{"formula": "substitutional P on Si site 5 (1 Ti and 4 Si neighbours) in plane 1 of the a-Ti0.50Si0.50/Si contact (wide sample 6)", "xc": "HSE06 + SOC", "segregation energy from the bulk [eV]": -0.57, "shift of the electron barrier [eV]": -0.064}
{"formula": "a-Ti0.50Si0.50/Si contact sample 23 with interstitial Sn in the film (site 1, neighbors: 4 Ti, 5 Si)", "xc": "r2SCAN (VASP, relaxed)", "segregation energy from the bulk [eV]": -0.31, "shift of the electron barrier [eV]": -0.251, "volume added by the dopant [Å³]": 18.0}